Formula, Space group, System, Theory, Remark, Result
H interstitial in amorphous In₂O₃, -, "charge +1 (hydroxyl), O–In bond lengths 2.12 and 2.19 Å, H to next O 1.83 Å", r²SCAN, a learned potential made the glass; this method's wavenumbers just missed their lab check, O-H stretching mode frequency (harmonic) 3264 cm⁻¹; d(O–H) 0.988 Å; Bader charge on H 0.60 e
cubic aluminum arsenide, -, "Zn in an interstitial position, q = +2, defect density 1×10²⁰ cm⁻³, without phonon-carrier scattering", r2SCAN + T-matrix and Boltzmann transport, this method missed its lab check on dopants that give free carriers; the defect's scattering is probably a little low, average phonon-defect scattering rate at 0.5 THz 0.015 ns⁻¹; average phonon-defect scattering rate at 1 THz 0.33 ns⁻¹; average phonon-defect scattering rate at 1.5 THz 3.1 ns⁻¹; average phonon-defect scattering rate at 2 THz 34 ns⁻¹; average phonon-defect scattering rate at 3 THz 82 ns⁻¹; average phonon-defect scattering rate at 4 THz 80 ns⁻¹
zinc-blende GeSi, "F4̄3m, no. 216", Nb incorporated on the Si sublattice, HSE06, -, minimum Nb–Ge interatomic distance in charge state +1 2.49 Å; displacement of Nb from the lattice site in charge state +1 0.91 Å; minimum Nb–Ge interatomic distance in charge state 0 2.49 Å; displacement of Nb from the lattice site in charge state 0 0.64 Å; minimum Nb–Ge interatomic distance in charge state -1 2.49 Å; displacement of Nb from the lattice site in charge state -1 0.12 Å
second transition state in the aqueous cleavage of the Si-F bond of Si(OH)3-F by acid hydrolysis with H3O⁺, -, "3 further explicit waters, etchant at 1 mol/L, associative path; at this point: Si-F breaks and 2 H transfers", B3LYP-D4/C-PCM, -, d(Si–F) for the bond to the leaving group 2.275 Å; unsigned wavenumber of the imaginary mode 246 cm⁻¹
otherwise H-terminated 4H-SiC(0001), -, "reaction CH3* + H* → CH4(g) (recombinative desorption) at two neighbouring top atoms (Si-CH3 and Si-H), simulation cell of area 0.98 nm²", HSE06-D3(BJ)//r2SCAN+rVV10, not checked against measurements, "E(separated products) − E(initial state) 3.19 eV; reaction energy (to the adsorbed products, before desorption) 3.38 eV"
the aqueous equilibrium [BF3(H2O)] + F⁻ ⇌ [BF4]⁻ + H2O, -, -, PBE0-D3(BJ)/SMD//B3LYP-D4 with no outer waters, the same calculation in ωB97M-V/SMD missed its lab check; the method's mean absolute error on like measurements is 8.8 log units, base-10 logarithm of the binding constant K at 25 °C 24.7
TaSi₂ (tantalum disilicide), "P6₂22, no. 180", "C on Si's site at the stacking fault on (0001), one half-crystal displaced by 1/6[21̄1̄0] relative to the other", PBEsol on r2SCAN geometries, not checked against measurements, "E_seg at the site nearest the fault plane, negative for binding -0.132 eV; segregation energy at the lowest-energy site near the fault (negative = bound) -0.586 eV"
a single Ir adatom on Rh(111), -, -, PBEsol, functionals disagree on its spin, "shortest distance to an Rh atom at the most stable adsorption site 2.41 Å; vertical distance above the outermost atom of the clean surface, at the minimum-energy site 1.79 Å; Bader charge in the most favourable adsorption site -0.11 e; adatom local spin magnetic moment, magnitude, by Hirshfeld analysis at the energetically most favorable site 0.00 Bohr magnetons; energy of the hcp hollow relative to the fcc hollow -0.029 eV"
activated complex for oxygen diffusion into the aluminum-terminated (110) face of Al₃Ti, -, "O coverage 1.4 atoms/nm², between the most stable subsurface sites at depths of up to 2.15 Å and 2.15–5 Å", rev-vdW-DF2, -, maximum atomic displacement d_max in the host 0.28 Å; host-lattice distortion energy E_dist 0.65 eV
reaction Ti(cyclo[CCHCHCHCH])(N(CH3)2)3* → Ti(N(CH3)2)3* + cyclo[CCHCHCHCH]* on Al-terminated γ-TiAl(110), -, -, r2SCAN+rVV10//rev-vdW-DF2, "the same calculation in rev-vdW-DF2 missed its lab check; the energy of spin polarization is rev-vdW-DF2's; a lower path, on which other bonds change too, may exist; the barrier may be too low, as DFT didn't follow the whole path; the slab's lower magnetic state isn't used", reaction barrier measured from the adsorbed reactant 0.60 eV
amorphous In-Ga-Zn oxide (In:Ga:Zn = 1:2:1), -, "Ga atom (bonded to 4 O and 1 H; to 4 O without the defect; 1.95 Å from the defect) at an O vacancy holding two H (charge 0; as two H on metals; the missing O was bonded to 3 In; nearest metals In at 2.1 Å, In at 2.1 Å, In at 2.1 Å, Ga at 3.2 Å and Zn at 3.7 Å)", r²SCAN, "such values missed their lab check; a learned potential made the glass; the sign means little, as η is near 1", ⁷¹Ga quadrupole coupling C_Q (eQV_zz/h) -15.0 MHz; electric field gradient asymmetry parameter 0.91
"aqueous cleavage of the Si-H bond of SiH-H on an edge of a ten-atom cage cut from silicon and capped with H, as on a (100) face (a cluster model of silicon) by HF2⁻", -, "microsolvated by 3 extra waters, 1 mol/L etchant, associative route", LC-ωPBE-D3(BJ)/SMD//B3LYP-D4, "this method missed its lab check; a structure keeps a stray imaginary mode; the vibrations don't confirm a saddle; B3LYP-D4 and ωB97M-V disagree, so the saddle may be misplaced", activation free energy at 25 °C (largest rise from the reactants or any earlier minimum) 109.1 kJ mol⁻¹; log10 of the Eyring rate constant per bond (s⁻¹) at 25 °C and 1 M etchant -6.3
reaction CF₃SO₃H(g) + e⁻ → SO₂(OH)⁻(g) + CF₃⁺(g) + e⁻, -, parent molecule: trifluoromethanesulfonic acid, PBE0-D3(BJ)//ωB97X-D3(BJ), not checked against measurements, 0 K thermochemical threshold energy 8.74 eV
gaseous CHF2Br, -, name: bromodifluoromethane, r2SCAN-D4//ωB97X-D3(BJ), "not checked against measurements; not a one-electron transition, so may not be a spectrum's first strong band", VDE of the anion (dissociated into weakly bound fragments) 3.50 eV
all-amorphous Al₂O₃-on-In₃GaZn₂O₈ stack, -, Zn atom (bonded to 4 O at 1.90 to 2.29 Å; 2.2 Å from the defect's centre; 3.3 Å into the amorphous In3GaZn2O8 from the interface) at an O vacancy (charge +2; 2.8 Å into the amorphous In3GaZn2O8 from the interface) in a stack, PBEsol ΔSCF on HSE06 geometries, atoms' shifts narrowly missed their lab check; one small model of the interface; includes a wider rearrangement of the stack; atoms move off their sites, "ΔE_B(Zn 2p) referenced to the average line position inside the a-In₃GaZn₂O₈ layer without the defect 0.92 eV; Zn 2p core-level shift in the initial-state approximation, relative to the average for atoms inside the amorphous In₃GaZn₂O₈ in the absence of the defect 0.91 eV; ΔBE(Zn 2p), final-state component, w.r.t. avg. BE inside defect-free a-In₃GaZn₂O₈ 0.01 eV"
amorphous SiO2 with 4.1 OH per nm², -, "Hf atom (in Cl2Hf; bonded to 2 Cl, and to 2 O of the surface) of the adsorbed product of the step O-H* + O-HfCl3* → (O)2HfCl2* + HCl (earlier: HfCl4 binds at O-H and loses Cl as HCl), coverage 0.69 per nm²", HSE06 ΔSCF on r2SCAN+rVV10 geometries, "its lab check passed, but had no case like this; one small patch, and a learned potential made the glass; the surface is metastable, as it has a lower form; its calibration, in a metal, may not carry over; the product may have lower forms; less sure for a transition metal in a compound", "E_B(Hf 4f7/2) (adsorbate-free surface E_vac = 0, calibrated to one experimental line) 23.34 eV"